Within DFT (r2SCAN), rock-salt tin monosulfide (remark: doubtful: it includes the strain energy of another functional's geometry) is found to have an enthalpy of formation of -0.41 eV/atom. In the lab, SnS (Pnma) shows a formation enthalpy of -100 kJ/mol (298 K).
GePb2 [P-3m1, No. 164] was studied in DFT (PBE), where its enthalpy of formation equals 0.27 eV/atom.
HfGeSi2O8 [Imm2, No. 44] was studied in DFT (PBE), where its enthalpy of formation equals -2.43 eV/atom.
Ge6SiC3 [R3m, No. 160] was studied in vdW-DF2, where its enthalpy of formation equals 0.38 eV/atom.
InVP2I2 [Pm, No. 6] was studied in PBE+D3(BJ), where its enthalpy of formation equals -0.17 eV/atom.
ordered PtGe0.5Si0.5 [P2_1/m, No. 11] was studied in DFT (PBE), where its enthalpy of formation equals -0.55 eV/atom.
Within AM05, PbCdSeTe [R3m, No. 160] is found to have an enthalpy of formation of -0.43 eV/atom.
Within PBE+U, FeCrGaO4 [Imma, No. 74] is found to have an enthalpy of formation of -2.12 eV/atom.
Within MACE-MPA-0 (machine-learned potential), Ti3SnO8 [Immm, No. 71] is found to have an enthalpy of formation of -2.82 eV/atom.
PtNiGe [P3m1, No. 156] was studied in DFT (PBE), where its enthalpy of formation equals -0.29 eV/atom.
Within DFT (PBE), HfSiN2O [Cm, No. 8] is found to have an enthalpy of formation of -1.78 eV/atom.
Within SevenNet-l3i5 (machine-learned potential), ordered Cd0.5Hg0.5S [R3m, No. 160] is found to have an enthalpy of formation of -0.39 eV/atom.
Within DFT (PBEsol), CrWN2 [P6_3/mmc, No. 194] (remark: doubtful) is found to have an enthalpy of formation of -0.59 eV/atom.
Within DFT (LDA), Cd2MoSiO6 [Fm-3m, No. 225] (remark: doubtful: it includes the strain energy of another functional's geometry) is found to have an enthalpy of formation of -1.93 eV/atom.
Mo6SbTe8 [R-3, No. 148] was studied in PW91 (remark: doubtful: it includes the strain energy of another functional's geometry), where its enthalpy of formation equals -0.16 eV/atom.
RuCoNiSi6 [P3m1] was studied in DFT (r2SCAN) (remark: doubtful: it includes the strain energy of another functional's geometry), where its enthalpy of formation equals -0.36 eV/atom.